Simulation summary

According to r²SCAN shifted to the HSE06 gap, Rb2PbPu3O12 (R-3m) has a static index of refraction (electronic only) of 2.15, a high-frequency relative permittivity of 4.62, an index of refraction at 589 nm of 2.28, a long-wavelength birefringence of 0.078, a birefringence Δn at 589 nm of 0.202 and a V<sub>d</sub> of 7.5.
At the r²SCAN shifted to the HSE06 gap level, Ba2NF (R-3m) shows a static index of refraction (electronic only) of 2.18, a high-frequency relative permittivity of 4.74, an index of refraction at 589 nm of 2.43, a long-wavelength birefringence of 0.008, a birefringence Δn at 589 nm of 0.098 and a lowest photon energy with direct absorption coefficient α<sub>dir</sub> ≥ 1 μm⁻¹ of 2.10 eV.
According to r²SCAN shifted to the HSE06 gap, BiPtScO<sub>6</sub> (P4<sub>2</sub>nm, #102) has a static index of refraction (electronic only) of 2.51, a high-frequency relative permittivity of 6.28, an index of refraction at 589 nm of 2.79, a long-wavelength birefringence of 0.320, a birefringence Δn at 589 nm of 0.394 and a lowest photon energy with direct absorption coefficient α<sub>dir</sub> ≥ 1 μm⁻¹ of 2.16 eV.
At the r²SCAN+rVV10 shifted to the HSE06 gap level, K<sub>4</sub>Sr<sub>2</sub>SnP<sub>4</sub> (Cc, #9) shows a static index of refraction (electronic only) of 2.47, a high-frequency relative permittivity of 6.11, an index of refraction at 589 nm of 2.80, a long-wavelength birefringence of 0.054, a birefringence Δn at 589 nm of 0.048 and a lowest photon energy with direct absorption coefficient α<sub>dir</sub> ≥ 1 μm⁻¹ of 1.71 eV.
According to r²SCAN+U+rVV10 shifted to the HSE06 gap, CrF<sub>3</sub> (R-3, #148) has a static index of refraction (electronic only) of 1.56, a high-frequency relative permittivity of 2.44, an index of refraction at 589 nm of 1.58, a long-wavelength birefringence of 0.077, a birefringence Δn at 589 nm of 0.081 and a V<sub>d</sub> of 56. Experiment gives CrF3 (R-3c) a refractive index of 1.582 (at 589 nm, along c).
According to r²SCAN+U shifted to the HSE06 gap, MgMn<sub>6</sub>(PO<sub>4</sub>)<sub>6</sub> (P1, #1) has a static index of refraction (electronic only) of 1.82, a high-frequency relative permittivity of 3.32, an index of refraction at 589 nm of 1.76, a long-wavelength birefringence of 0.105, a birefringence Δn at 589 nm of 0.818 and a lowest photon energy with direct absorption coefficient α<sub>dir</sub> ≥ 1 μm⁻¹ of 1.92 eV.
According to r²SCAN+rVV10 shifted to the HSE06 gap, KZnSbS<sub>3</sub> (P2<sub>1</sub>/m, #11) has a static index of refraction (electronic only) of 2.45, a high-frequency relative permittivity of 5.99, an index of refraction at 589 nm of 2.66, a long-wavelength birefringence of 0.398, a birefringence Δn at 589 nm of 0.562 and a lowest photon energy with direct absorption coefficient α<sub>dir</sub> ≥ 1 μm⁻¹ of 2.73 eV.
According to r²SCAN+rVV10 shifted to the HSE06 gap, BiCdO<sub>2</sub>Cl (P2<sub>1</sub>/m, #11) has a static index of refraction (electronic only) of 2.09, a high-frequency relative permittivity of 4.39, an index of refraction at 589 nm of 2.16, a long-wavelength birefringence of 0.069, a birefringence Δn at 589 nm of 0.075 and a V<sub>d</sub> of 24.
At the r²SCAN+U shifted to the HSE06 gap level, PbNi(SeO<sub>4</sub>)<sub>2</sub> (R-3, #148) shows a static index of refraction (electronic only) of 1.96, a high-frequency relative permittivity of 3.83, an index of refraction at 589 nm of 2.00, a long-wavelength birefringence of 0.062, a birefringence Δn at 589 nm of 0.067 and a V<sub>d</sub> of 36.
According to r²SCAN shifted to the HSE06 gap, La2GdSbO7 (Imma) has a static index of refraction (electronic only) of 1.96, a high-frequency relative permittivity of 3.86, an index of refraction at 589 nm of 2.00, a long-wavelength birefringence of 0.017, a birefringence Δn at 589 nm of 0.018 and a V<sub>d</sub> of 41.
According to r²SCAN shifted to the HSE06 gap, wadsleyite (Mg2SiO4) (Imma) has a static index of refraction (electronic only) of 1.66, a high-frequency relative permittivity of 2.75, an index of refraction at 589 nm of 1.67, a long-wavelength birefringence of 0.009, a birefringence Δn at 589 nm of 0.010 and a V<sub>d</sub> of 80. As measured, it has a refractive index of 1.702 (beta, mean index of birefringent phase). As measured, Mg2SiO4 (forsterite, Pnma) has a size of the birefringence of 0.035 (at 589 nm).
At the r²SCAN+rVV10 shifted to the HSE06 gap level, C<sub>10</sub>H<sub>7</sub>F<sub>3</sub>N<sub>2</sub>O<sub>2</sub> (P2<sub>1</sub>, #4) shows a static index of refraction (electronic only) of 1.64, a high-frequency relative permittivity of 2.70, an index of refraction at 589 nm of 1.67, a long-wavelength birefringence of 0.281, a birefringence Δn at 589 nm of 0.308 and a V<sub>d</sub> of 31.